DFT results

- D019 V₃Sn: rSCAN N(E) within ~0.2 eV of E_F 1.179 states/eV per atom